Computed values

With a learned potential, on slabs that it relaxed and DFT didn't, we obtain for Ba₂WO₅ (barium tungsten oxide) (space group #62) a mean surface energy of the equilibrium shape, from slabs that a learned potential relaxed and DFT didn't of 0.73 J/m², a share of the equilibrium shape on its main form of face, from slabs that a learned potential relaxed and DFT didn't of 40 %, a flatness of the equilibrium shape, from slabs that a learned potential relaxed and DFT didn't of 1.05, an elongation of the equilibrium shape, from slabs that a learned potential relaxed and DFT didn't of 1.49 and a sphericity of the equilibrium shape, from slabs that a learned potential relaxed and DFT didn't of 0.897.
With a learned potential, on slabs that it relaxed and DFT didn't, we obtain for gamma-Mg₂GeO₄ a mean surface energy of the equilibrium shape, from slabs that a learned potential relaxed and DFT didn't of 1.93 J/m², a share of the equilibrium shape on its main form of face, from slabs that a learned potential relaxed and DFT didn't of 50 %, a flatness of the equilibrium shape, from slabs that a learned potential relaxed and DFT didn't of 1, an elongation of the equilibrium shape, from slabs that a learned potential relaxed and DFT didn't of 1 and a sphericity of the equilibrium shape, from slabs that a learned potential relaxed and DFT didn't of 0.95.
Calculations on orthorhombic CaNbO₃ with a learned potential, on slabs that it relaxed and DFT didn't yield a mean surface energy of the equilibrium shape, from slabs that a learned potential relaxed and DFT didn't of 1.564 J/m², a share of the equilibrium shape on its main form of face, from slabs that a learned potential relaxed and DFT didn't of 13 %, a flatness of the equilibrium shape, from slabs that a learned potential relaxed and DFT didn't of 1.03, an elongation of the equilibrium shape, from slabs that a learned potential relaxed and DFT didn't of 1.03 and a sphericity of the equilibrium shape, from slabs that a learned potential relaxed and DFT didn't of 0.98.
Calculations on Ba2IrO3 (space group Immm) (face: (0 1 0)) with a learned potential, on slabs that it relaxed and DFT didn't yield a mean surface energy of the equilibrium shape, from slabs that a learned potential relaxed and DFT didn't of 0.86 J/m², a share of the equilibrium shape on its main form of face, from slabs that a learned potential relaxed and DFT didn't of 33 %, a flatness of the equilibrium shape, from slabs that a learned potential relaxed and DFT didn't of 1.329, an elongation of the equilibrium shape, from slabs that a learned potential relaxed and DFT didn't of 1, a sphericity of the equilibrium shape, from slabs that a learned potential relaxed and DFT didn't of 0.88 and a share of the equilibrium shape on {010}, from slabs that a learned potential relaxed and DFT didn't of 0.00 %.
Calculations on YVO₄ (yttrium vanadium oxide) (space group #141) with a learned potential, on slabs that it relaxed and DFT didn't yield a mean surface energy of the equilibrium shape, from slabs that a learned potential relaxed and DFT didn't of 0.90 J/m², a share of the equilibrium shape on its main form of face, from slabs that a learned potential relaxed and DFT didn't of 62 %, a flatness of the equilibrium shape, from slabs that a learned potential relaxed and DFT didn't of 1, an elongation of the equilibrium shape, from slabs that a learned potential relaxed and DFT didn't of 1.7 and a sphericity of the equilibrium shape, from slabs that a learned potential relaxed and DFT didn't of 0.85.
Calculations on Zn₃Al₂Se₆ (zinc aluminum selenide) (space group #5) with a learned potential, on slabs that it relaxed and DFT didn't yield a mean surface energy of the equilibrium shape, from slabs that a learned potential relaxed and DFT didn't of 0.72 J/m², a share of the equilibrium shape on its main form of face, from slabs that a learned potential relaxed and DFT didn't of 18 %, a flatness of the equilibrium shape, from slabs that a learned potential relaxed and DFT didn't of 1.19, an elongation of the equilibrium shape, from slabs that a learned potential relaxed and DFT didn't of 1.14 and a sphericity of the equilibrium shape, from slabs that a learned potential relaxed and DFT didn't of 0.934.
With a learned potential, on slabs that it relaxed and DFT didn't, we obtain for Zr₂TiN (zirconium titanium nitride) (space group #71) a mean surface energy of the equilibrium shape, from slabs that a learned potential relaxed and DFT didn't of 2.25 J/m², a share of the equilibrium shape on its main form of face, from slabs that a learned potential relaxed and DFT didn't of 34 %, a flatness of the equilibrium shape, from slabs that a learned potential relaxed and DFT didn't of 1.09, an elongation of the equilibrium shape, from slabs that a learned potential relaxed and DFT didn't of 1.03 and a sphericity of the equilibrium shape, from slabs that a learned potential relaxed and DFT didn't of 0.93.
With a learned potential, on slabs that it relaxed and DFT didn't, we obtain for Sc₄BiS₂ (scandium bismuth sulfide) (space group #63) a mean surface energy of the equilibrium shape, from slabs that a learned potential relaxed and DFT didn't of 1.04 J/m², a share of the equilibrium shape on its main form of face, from slabs that a learned potential relaxed and DFT didn't of 51 %, a flatness of the equilibrium shape, from slabs that a learned potential relaxed and DFT didn't of 1.004, an elongation of the equilibrium shape, from slabs that a learned potential relaxed and DFT didn't of 1.22 and a sphericity of the equilibrium shape, from slabs that a learned potential relaxed and DFT didn't of 0.91.